DFT results

formula	symmetry	case	functional	remark	result
bare TiO2(110) in the rutile structure	-	ordered monolayer of the carboxylic acid C11H5F17O2 (R-COOH → RCOO* + H*, R = 1H,1H,2H,2H-perfluorodecyl, H* on a surface anion), 2.61 × 10¹⁴ molecules/cm², 1 per cell	BEEF-vdW on rev-vdW-DF2 geometries	not checked against measurements; sensitive to the slab's thickness	average reaction energy per adsorbate (uncoated surface and gas as reference, negative = favourable) -2.11 eV
reaction SiH2I2* → SiH2I* + I* on Ru/Si-terminated CsCl-type RuSi(110) precovered with 12.3 O per nm²	-	0.97 nm² surface supercell	harmonic transition-state theory on RPBE//rev-vdW-DF2	the layer has a lower arrangement that the search missed; the surface itself rearranges; counts from the reactant's rearranged layer; the search may have missed a lower arrangement of the layer; may include a further rebuilding of the surface	log10 of the reactive sticking coefficient at 300 °C, neglecting site blocking by the layer -24.8
hafnium zirconate (HfZrO4)	Pc	complex of a strontium atom occupying a hafnium lattice site and a strontium atom occupying a hafnium lattice site (Sr_Hf–Sr_Hf), polar orthorhombic phase, Hf and Zr in alternate (001) planes, charge -1, spin 1/2, about C1 symmetry, nucleus: Zr with 7 O at 2.03 to 2.38 Å, 2.11 Å from the atom with the most spin	PBEsol on HSE06 geometries	this charge is never the stable one; the isotropic part is numerically unsure by about 3 MHz; the isotropic part lacks core polarization	isotropic component of the ⁹¹Zr hyperfine tensor 10.3 MHz
SiH2CH3 adsorbed on Si-terminated tetragonal WSi2(112) precovered with 4.0 N(CH3)2 per nm²	-	1.24 nm² surface supercell	r2SCAN+rVV10//rev-vdW-DF2	the same calculation in rev-vdW-DF2 missed its lab check on clean surfaces	formation energy relative to CH4(g), SiH4(g) and H2(g) -0.20 eV